First-principles data

With HISS, we obtain for V_Ga close to the interface of Al$_2$O$_3$ on the Ga-terminated (001) face of GaAs (IF 1, upper cation-terminated (001) GaAs face against Al$_2$O$_3$, depth 0.1 Å in GaAs, NN: 2 As, 3 O) (remark: one site in one model; a metastable level in HSE06; includes a wider rearrangement of the stack; the defect moves or rebonds away from this site; not converged with the cell's size; the same calculation in HSE06 missed its lab check) a trap energy E$_T$ − E$_V$ for the +1/0 transition, with respect to the GaAs valence band of 0.39 eV.